Compound, Space group, System, Theory, Remark, Result
AlH(CH₃)₂ on Al/Ni-terminated NiAl(110) with preadsorbed acac (2.4 nm⁻²), -, "1.64 nm² cell, acac: acetylacetonate", RPBE//rev-vdW-DF2, the same calculation in rev-vdW-DF2 missed its lab check on clean surfaces; an adsorbed state may be short-lived; the clean surface's cell may differ in width, shift in adsorption energy vs. the clean surface (positive if weaker) 0.72 eV
amorphous In-Ga-Zn-O (In:Ga:Zn = 1:4:1), -, "Ga atom (bonded to 4 O; 3.45 Å from the defect) at an O vacancy holding one H (charge -1; as H on metal; the missing O was bonded to 1 In, 1 Ga and 2 Zn; nearest metals Zn at 1.9 Å, Zn at 2.0 Å, Ga at 2.2 Å, In at 2.2 Å and Ga at 3.4 Å)", r2SCAN, "not checked against measurements; a learned potential made the glass; metals trap two of the electrons, and in HSE06 such forms are almost never as stable as charge +1; includes a lasting rearrangement of the glass; without the cell's charged background, about 0.2 eV higher per unit of positive charge; with the core hole its sign may differ", "ΔE_B(Ga 1s, initial state) with respect to the pristine-film Ga average 0.12 eV; Ga 1s BE shift (initial state only, same atom, defective minus pristine) 0.16 eV"
θ-TaN, -, "complex of S incorporated on the N sublattice and a missing N atom (S_{N}–V_{N}), in the lowest form on its migration path", PBEsol, a rival form or path lies close; not checked against measurements, "lowest principal value of the force dipole tensor (positive when it dilates the crystal) 19.4 eV; intermediate principal elastic dipole component (sign convention: positive = expansive) 19.4 eV; highest principal component of the elastic dipole tensor, P_max (positive for expansion of the host) 20.1 eV"
clean Ru(0001) surface, -, "band of the O-C stretch of CH3 bonded to O (one mode per cell) at the reacting site before the step OMe* → O* + CH3* (earlier: OMe is adsorbed alone), 1.0 nm² cell", r2SCAN+rVV10, not checked against measurements, IR intensity per cell from the dynamic dipole normal to the surface 56 km/mol
amorphous In-Ga oxide (In:Ga = 1:5), -, "O atom (bonded to 3 Ga at 1.87 to 1.99 Å), defect-free, quenched sample 5", LAK on r2SCAN geometries, such values missed their lab check; a learned potential made the glass, oxygen-17 quadrupolar coupling C_Q 4.69 MHz
homogeneous gas reaction in which RhCl(CO)₂ oxidatively adds HBr to afford RhHBrCl(CO)₂, -, -, transition-state theory with Eckart tunneling on r2SCAN-D4//ωB97X-D3(BJ), "the same calculation in ωB97M-V missed its lab check on rates; overstated, as the saddle lies below the reactants; may be far slower at low pressure", "log10 k at 100 °C (high-pressure limit, k in cm³ molecule⁻¹ s⁻¹) -9.5; log10 k at 200 °C (high-pressure limit, k in cm³ molecule⁻¹ s⁻¹) -9.5; log10 k at 300 °C (high-pressure limit, k in cm³ molecule⁻¹ s⁻¹) -9.6; log10 k at 400 °C (high-pressure limit, k in cm³ molecule⁻¹ s⁻¹) -9.9"
antipolar orthorhombic (Pbca) HfO2 with Si on 6.25% of the cation sites and Sn on 6.25% of the cation sites, -, "stress-free, one quasi-random Hf28Si2Sn2O64 cell", r2SCAN+rVV10, -, ECN of Si 4.7; average bond length of Si 1.767 Å; ECN of Hf 6.8; average bond length of Hf 2.129 Å; ECN of Sn 6.7; average bond length of Sn 2.122 Å
Ti₂AlC, "P6₃/mmc, no. 194", W interstitial defect (Wᵢ), optB86b-vdW on r2SCAN geometries, "not checked against measurements; a lower, disordered structure isn't counted; it pushes an atom of Ti off its site", W defect formation energy (reference: elemental bulk W) 2.57 eV
gaseous VCl3(OEt), -, name: trichloro(ethoxo)vanadium, binary-encounter-Bethe (BEB) theory on Hartree-Fock orbitals with an ωB97M-V threshold, not checked against measurements; its ionization threshold is unsure, 10 eV total electron ionisation (EI) cross-section 0.0597 Å²; 12 eV total electron ionisation (EI) cross-section 0.208 Å²
surface reaction H₂* → 2 H* over the Si-terminated (110) plane of Mo₅Si₃, -, -, harmonic transition-state theory on r2SCAN+rVV10//rev-vdW-DF2, "the same calculation in rev-vdW-DF2 missed its lab check on barriers; the path may rise further; probably too high; only an estimate, as no saddle converged", "log10 k_f(200 °C) in s⁻¹ 11.1; log10 k_f(300 °C) in s⁻¹ 11.3; log10 k_f(400 °C) in s⁻¹ 11.4; log10 of the reverse rate coefficient in s⁻¹ per surface site at 300 °C, for unit coverages of the reacting species 4.7; log10 of the reactive sticking coefficient at 300 °C -0.4"
α-cristobalite SiO2(101) with 4.9 single silanols per nm², -, "O atom (in C6H15O6Si; bonded to 2 O) of the adsorbed product of the step O-Si(OEt)3* + O3 → O-Si(OEt)2(OCHMe-OOOH)* (earlier: Si(OEt)4 binds at O-H and loses OEt as EtOH), coverage 0.61 per nm²", HSE06 ΔSCF on r2SCAN+rVV10 geometries, "its lab check passed, but had no case like this; the product may have lower forms; less sure, as electrons probably drifted into a level that the hole pulls down", "O 1s binding energy (referenced to the vacuum level of the adsorbate-free surface, calibrated to one measured line) 541.15 eV; ΔBE(O 1s) vs. the substrate peak 3.20 eV"
fluorite CaF₂, -, "Snᵢ diffusion, path: the lowest for long-range travel, charge +2", PBEsol, depends on the cell's size; a rival form or path lies close; not checked against measurements, "activation volume for migration (positive when the barrier increases with pressure) 4.9 Å3; rate of change of the diffusion barrier with equibiaxial tensile strain in the (001) plane -38 meV/%; lower limit over orientations of the slope of hopping barrier versus tensile strain, uniaxial loading along [110] -49 meV/%; largest (most positive) strain coefficient of the migration energy among orientations, under uniaxial tension along [110] 30 meV/%"
Si-doped wurtzite Zn₀.₆₇Mg₀.₃₃O with Si on 2.08% of cation sites and charge-compensating vacancies on 2.08% of cation sites, -, "stress-free, one quasi-random Zn30Mg16SiO48 cell", r2SCAN+rVV10, -, ECN of O 3.8; average bond length of O 1.944 Å
the reaction (EtCp)* + O* → cyclo[C(CH2CH2)CHCHCHCH]* + OH* on Ir(100), -, -, r2SCAN+rVV10//rev-vdW-DF2, the same calculation in rev-vdW-DF2 missed its lab check, activation barrier from reactants adsorbed at infinite separation 0.86 eV
amorphous In-Ga oxide (In:Ga = 1:2), -, "In atom (bonded to 6 O at 2.08 to 2.33 Å), defect-free, quenched sample 3", LAK on r2SCAN geometries, "such values missed their lab check, which had only other elements; a learned potential made the glass; the sign means little, as η is near 1", ¹¹⁵In quadrupole coupling C_Q (eQV_zz/h) 245 MHz
Mo(C₆H₆)₂* dissociation to Mo(C₆H₆)* + C₆H₆* on β-Mo₂N(001) (Mo/N termination), -, -, rev-vdW-DF2, "this method missed its lab check; an adsorbed state has a lower form, perhaps behind a barrier; the path may rise further; a lower path, on which other bonds change too, may exist; only an estimate, as no saddle converged", activation energy (E_a) relative to the adsorbed reactant state 1.25 eV